Simulation summary

When B_Ga-Be_Ga in wurtzite GaN (charge 0, Cs symmetry, local vibrational mode: the 5th highest of 11, in a phonon gap) is calculated with DFT (r2SCAN) (remark: its lab check passed, but had no case like this), the Δω_harm (¹¹B→¹⁰B at defect B) is 2.3 cm-1.

When Be-doped layered hexagonal ZnO (8.33% of cation sites, layers held flat) (on a wurtzite-phase (0001) template at 0% epitaxial strain, single quasirandom Zn44Be4O48 supercell) is calculated with r2SCAN+rVV10 (remark: not checked against measurements), the ΔE relative to the wurtzite film is 246.1 meV per formula unit.

When a Pca2_1 HfO2 (100) slab in vacuum (6 cation layers) (Ps ∥ c, 1×2 cell, bare, 1 substitutional Ce on the Hf site per 51 Å² cell, dopants in the subsurface (second) cation layer) is calculated with r2SCAN+rVV10 (remark: not checked against measurements), the ΔE_sol per Ce, C1 CeO2 → m-HfO2 is 0.564 eV per Ce and the change in E_vac(dopant side) − E_vac(far side) due to doping is -0.11 eV.

We ran PBEsol on HSE06 geometries on Mn on Si's site in zinc-blende SiGe (space group F-43m) (an ordered alloy, charge +1, spin 1, about Td symmetry, nucleus: Si with 4 Ge at 2.40 Å, 5.55 Å from the atom with the most spin, mean of 6 alike) (remark: may be spin-contaminated) and found that its spin density integrated over the atom's Voronoi cell is -0.002 electrons.